{"compound": "clean (111) surface of platinum", "system": "one impact of a neutral 14.3 eV Xe atom, incident at 45° from the normal, on a line that passes 0.88 Å from Pt at the top and 1.29 Å from Pt at the top, slab at 0 K", "method": "r2SCAN molecular dynamics", "remark": "not checked against measurements; one trajectory, not a mean", "outgoing kinetic energy of the scattered xenon projectile [eV]": 6.10, "retained energy fraction of reflected Xe [%]": 42.6, "outgoing angle of the reflected xenon atom with respect to the surface normal [deg]": 53, "angle between the incident and final velocities of the scattered Xe [deg]": 85}